First-principles data

With HSE06 + SOC, we obtain for conduction-band electrons in BaSrAuP in F-43m a Seebeck coefficient α for a doping density of 1e+18/cm³ at 900 K of -470 uV/K, a Seebeck coefficient α for a doping density of 1e+19/cm³ at 900 K of -427 uV/K, a Seebeck coefficient α for a doping density of 1e+20/cm³ at 900 K of -238 uV/K and a Seebeck coefficient α for a doping density of 1e+21/cm³ at 900 K of -90 uV/K.